Simulation summary

1. tin vanadium oxide (SnV4O12) [No. 5], (001) surface, outermost layer O, subsurface half a layer of V and O: r2SCAN O surface-atom displacement along the outward normal, referenced to the slab center 0.16 angstrom